{"compound": "ZrNbGe2", "space_group": "Immm, #71", "method": "PET-MAD-S 1.6 (machine-learned potential)", "highest Gamma-point phonon wavenumber of the calculated cell [cm-1]": 276.1}
{"compound": "AgTaO3", "space_group": "P4/mbm", "system": "on the lattice of NaTaO3", "method": "PBE", "highest Gamma-point phonon wavenumber of the calculated cell [cm-1]": 863.5}
{"compound": "FeSbO4", "space_group": "Cmmm", "system": "-1.2% uniaxial strain along [010]", "method": "PBEsol", "highest Gamma-point phonon wavenumber of the calculated cell [cm-1]": 689.1, "maximum local spin moment [μ_B]": 3.682, "strain energy [meV per atom]": 1.162, "axial stress under uniaxial loading (tensile positive) [GPa]": -2.814}
{"compound": "HfWO5", "space_group": "Pmn2_1, #31", "method": "PET-OMAD-S (machine-learned potential)", "highest Gamma-point phonon wavenumber of the calculated cell [cm-1]": 957.4}
{"compound": "LaLuAl2O6", "space_group": "Pmma, #51", "system": "Pmma atomic arrangement with 67% mixed pairs", "method": "MACE-MPA-0 (machine-learned potential)", "highest Gamma-point phonon wavenumber of the calculated cell [cm-1]": 733.0, "configurational energy (Imm2 ordering taken as zero) [meV per atom]": 16.02}
{"compound": "RbYCdN2", "space_group": "Ima2, #46", "method": "PET-MAD-S 1.6 (machine-learned potential)", "highest Gamma-point phonon wavenumber of the calculated cell [cm-1]": 552.8, "configurational energy (P-4m2 ordering taken as zero) [meV per atom]": 88.96}
{"compound": "Pb4SSe3", "space_group": "Imma", "method": "GFN1-xTB (tight binding)", "highest Gamma-point phonon wavenumber of the calculated cell [cm-1]": 227.6, "configurational energy (P4/mmm ordering taken as zero) [meV per atom]": -1.880}
{"compound": "InAgO", "space_group": "Cmme, #67", "method": "MACE-MPA-0 (machine-learned potential)", "highest Gamma-point phonon wavenumber of the calculated cell [cm-1]": 447.1}
{"compound": "MnZnS2", "space_group": "Cm, #8", "system": "(001) biaxial strain, ε = +1%", "method": "PBE", "highest Gamma-point phonon wavenumber of the calculated cell [cm-1]": 309.2, "maximum local spin moment [μ_B]": 3.921, "strain energy [meV per atom]": 1.397, "average of the two in-plane principal stresses (tension taken as positive) [GPa]": 1.079}
{"compound": "In4PAs2Sb", "space_group": "Aem2", "method": "GFN1-xTB (tight binding)", "highest Gamma-point phonon wavenumber of the calculated cell [cm-1]": 321.4, "configurational energy (Pmm2 ordering taken as zero) [meV per atom]": -3.159}
{"compound": "gallium antimonide", "space_group": "Pmmn, #59", "system": "lattice parameters set to InSb values", "method": "MACE-MPA-0 (machine-learned potential)", "highest Gamma-point phonon wavenumber of the calculated cell [cm-1]": 105.2}
{"compound": "Ge2Au2Te5", "space_group": "P3m1, #156", "system": "P3m1 atomic arrangement with 14% mixed pairs", "method": "PET-MAD-S 1.6 (machine-learned potential)", "highest Gamma-point phonon wavenumber of the calculated cell [cm-1]": 200.2, "ΔE relative to the P-3m1 ordered structure (29% unlike pairs) [meV per atom]": -22.09}
{"compound": "manganese selenide", "space_group": "I-4m2, #119", "system": "(110) biaxial strain, ε = -1%", "method": "MACE-MPA-0 (machine-learned potential)", "highest Gamma-point phonon wavenumber of the calculated cell [cm-1]": 180.8}
{"compound": "HfMoO5", "space_group": "C2/m, #12", "system": "Cm atomic arrangement with 86% mixed pairs", "method": "PBEsol", "highest Gamma-point phonon wavenumber of the calculated cell [cm-1]": 950.0, "configurational energy (Pm ordering taken as zero) [meV per atom]": -68.65}
{"compound": "W2TeO9", "space_group": "Imma, #74", "system": "Imma atomic arrangement with 67% mixed pairs", "method": "PET-OMat-S (machine-learned potential)", "highest Gamma-point phonon wavenumber of the calculated cell [cm-1]": 985.7, "configurational energy (Cmmm ordering taken as zero) [meV per atom]": -6.842}
{"compound": "manganese sulfide", "space_group": "R-3m, #166", "system": "(0001) biaxial strain, ε = -1.5%", "experiment": "unstrained MnS (α, Fm-3m): ordered moment 5 μB (for Mn, low temperature, neutron diffraction)", "method": "PBE", "highest Gamma-point phonon wavenumber of the calculated cell [cm-1]": 287.9, "maximum local spin moment [μ_B]": 4.120, "strain energy [meV per atom]": 3.533, "average of the two in-plane principal stresses (tension taken as positive) [GPa]": -2.140}